First-principles data

MoGeSi in P2$_1$/m, +2% uniaxial strain along [100] | DFT (PBE) | maximum first-shell Ge–neighbour separation r$_{max}$ 3.089 Å | average strain perpendicular to the loading direction -0.440 %
PdNiGe$_2$ in Pmn2$_1$ | DFT (PBEsol) | maximum first-shell Ge–neighbour separation r$_{max}$ 2.886 Å